Computed values

| Formula | Case | Theory | Remark | Electronic contribution to the permittivity along a | Optical dielectric constant along the b axis | Optical dielectric constant along the c axis |
|---|---|---|---|---|---|---|
| anatase TiO2 with 1 N for O and 1 F for O in 16 formula units | lowest arrangement found, stress-free, space group Pmm2, the ideal anatase cell's axes a ≤ b | DFT-LDA | the same calculation in PBEsol on the r2SCAN+rVV10 structure missed its lab check | 6.85 | 6.83 | 6.30 |
| perovskite SrTiO$_{3}$ with 1 Ti replaced by Zr in a supercell of 4 formula units | pseudomorphic (001) film on SrRuO$_{3}$, P4 phase, pseudocubic frame with a ≤ b | PBEsol on r²SCAN+rVV10 geometries | this method missed its lab check; functionals give different space groups; for one orientation of the dopants | 5.74 | 5.74 | 5.50 |
| (In, Sb) co-doped anatase TiO$_{2}$ (4 In_Ti + 4 Sb_Ti in 8 f.u.) | lowest-energy config. found, stress = 0, SG I-4m2, ideal anatase axes, a ≤ b | DFT (PBEsol) | the same calculation in PBEsol on the r2SCAN+rVV10 structure missed its lab check | 4.35 | 4.35 | 4.32 |
| rutile TiO2 with 1 S for O in 8 formula units | stress-free, space group Cm, the ideal rutile cell's axes a ≤ b | DFT (PBEsol) | the same calculation in PBEsol on the r2SCAN+rVV10 structure missed its lab check | 7.18 | 7.14 | 9.14 |
| 8-formula-unit perovskite CaTiO$_{3}$ cell containing 1 Y and 1 Nb in place of Ti atoms | lowest-energy config. found, stress = 0, SG P1, pseudocubic a ≤ b ≤ c | DFT-LDA | the same calculation in PBEsol on the r2SCAN+rVV10 structure missed its lab check | 5.74 | 5.74 | 5.57 |
| SrTiO$_{3}$/SrSnO$_{3}$ superlattice (perovskite structure, (111) orientation) | cation planes per layer: 1/1, stress: 0, space group: P21/c, axes: pseudocubic, a ≤ b ≤ c | PBEsol on r²SCAN+rVV10 geometries | this method missed its lab check | 4.99 | 5.01 | 5.01 |
| rutile polymorph of TiO$_{2}$ | film with 0% biaxial strain in the (001) plane, I212121 symmetry, ideal rutile frame with a ≤ b | DFT (PBEsol) | the same calculation in PBEsol on the r2SCAN+rVV10 structure missed its lab check; its symmetry isn't settled | 7.29 | 7.29 | 8.80 |
| perovskite CaTiO$_{3}$ supercell of 8 formula units with 1 Ca replaced by Ti and another 1 Ca removed | lowest arrangement found, stress-free, space group Pmm2, pseudocubic axes a ≤ b ≤ c | DFT-LDA | the same calculation in PBEsol on the r2SCAN+rVV10 structure missed its lab check | 6.36 | 6.35 | 5.68 |